[r²SCAN] Ta at the Σ9 symmetric tilt boundary with GB plane (114) and tilt axis [1-10] in bcc W, one solute per 0.85 nm² of boundary area (remark: not checked against measurements): free-surface segregation energy from a substitutional site in bulk W (negative if bound) (solute at its most stable site on either fracture surface) = -0.26 eV